{"compound": "rearranged NH2/NH-functionalized a-Si3N4 surface", "system": "one impact of a neutral 50 eV Ar atom, θi = 0°, b = 1.32 Å from N at −3.1 Å and 1.86 Å from N at −2.8 Å relative to the top, T_slab = 0 K, depth positive below the host's top atom and negative above", "method": "r2SCAN molecular dynamics", "remark": "one trajectory, not a mean; a learned potential made the glass", "distance from the impinging particle to its closest neighbor after 0.8 fs of simulation time [Å]": 3.04, "distance from the impinging particle to its closest neighbor after 5 fs of simulation time [Å]": 2.95, "distance from the impinging particle to its closest neighbor after 9.2 fs of simulation time [Å]": 3.00, "distance from the impinging particle to its closest neighbor after 13.4 fs of simulation time [Å]": 2.52, "distance from the impinging particle to its closest neighbor after 17.6 fs of simulation time [Å]": 2.03, "distance from the impinging particle to its closest neighbor after 22.9 fs of simulation time [Å]": 1.56}